r²SCAN+rVV10 predicts that Na<sub>2</sub>TlLaCl<sub>6</sub> (R3, #146) has an E<sub>form</sub> of -2.19 eV atom⁻¹.
r²SCAN+rVV10 gives CuTeCl<sub>6</sub> (C2, #5) an E<sub>form</sub> of -0.74 eV atom⁻¹.
r²SCAN gives CoNi<sub>15</sub> (P4/mmm, #123) an E<sub>form</sub> of 0.00 eV atom⁻¹.
r²SCAN gives Na<sub>3</sub>NpTi<sub>2</sub>S<sub>6</sub> (C2/m, #12) an E<sub>form</sub> of -1.68 eV atom⁻¹.
r²SCAN gives Fe<sub>3</sub>GaSi<sub>2</sub> (P6/mmm, #191) an E<sub>form</sub> of -0.21 eV atom⁻¹.
r²SCAN gives Y<sub>2</sub>MgRh<sub>4</sub>P<sub>3</sub> (P-4m2, #115) an E<sub>form</sub> of -1.12 eV atom⁻¹.
r²SCAN predicts that Y<sub>8</sub>IrCu<sub>2</sub> (C2/m, #12) has an E<sub>form</sub> of -0.27 eV atom⁻¹.
r²SCAN+rVV10 predicts that CsVS<sub>3</sub> (P-1, #2) has an E<sub>form</sub> of -1.19 eV atom⁻¹.
r²SCAN+rVV10 gives BaFe<sub>2</sub>Se<sub>3</sub> (Pmc2<sub>1</sub>, #26) an E<sub>form</sub> of -1.09 eV atom⁻¹.
r²SCAN gives NiCu3 (I4/mmm) an E<sub>form</sub> of 0.03 eV atom⁻¹.
r²SCAN gives YSc<sub>2</sub>Mg (P4mm, #99) an E<sub>form</sub> of 0.00 eV atom⁻¹.
r²SCAN gives Mg<sub>7</sub>Sn<sub>5</sub> (C2/m, #12) an E<sub>form</sub> of -0.09 eV atom⁻¹.